Hf4Mo in R-3m
functional: hybrid DFT (HSE06)
lowest optical phonon at the zone centre (negative if imaginary): 70.38 cm⁻¹

Sc3PtAu2 in P4/mmm
functional: MACE-MPA-0 (machine-learned potential)
lowest optical phonon at the zone centre (negative if imaginary): 49.75 cm⁻¹

CuNi5Zn2 in I4/mmm
functional: MACE-MPA-0 (machine-learned potential)
lowest optical phonon at the zone centre (negative if imaginary): 96.08 cm⁻¹

RhCu6Pt in P-6m2
functional: hybrid DFT (HSE06)
lowest optical phonon at the zone centre (negative if imaginary): 71.15 cm⁻¹

CdHfN2 in P3m1
functional: DFT (PBEsol)
lowest optical phonon at the zone centre (negative if imaginary): 63.52 cm⁻¹

InBi in P4/nmm, +4.5% biaxial strain in the (100) plane
functional: DFT (PBEsol)
lowest optical phonon at the zone centre (negative if imaginary): 37.11 cm⁻¹

CoNb2Si2 in C2/m
functional: PET-OMat-S (machine-learned potential)
lowest optical phonon at the zone centre (negative if imaginary): 133.7 cm⁻¹

CaZn5O6 in P3m1
functional: MACE-MPA-0 (machine-learned potential)
lowest optical phonon at the zone centre (negative if imaginary): 29.54 cm⁻¹